First-principles data

When a N-on-C substitution (next to 1 Si and 3 Ti) in hexagonal TiSiC2 (space group P6_3mc, No. 186) (1/16 substitution) is calculated with GGA-PBE, the ΔE_sub is -2.23 eV.
When Se substituting for As in Mg2AsH (space group P4/mmm) (1 in 8) is calculated with PET-MAD-S 1.6 (machine-learned potential), the ΔE_sub is -0.87 eV.
We ran LDA on an Au-on-Ag substitution in rhombohedral AlAg (space group R-3m, No. 166) (1/16 substitution) (remark: doubtful: it includes the strain energy of another functional's geometry) and found that its ΔE_sub is -0.53 eV.
When a Ti-on-Sc substitution in orthorhombic AlSc2N3 (space group Immm, No. 71) (1/10 substitution) is calculated with GGA-PBE, the ΔE_sub is 0.33 eV.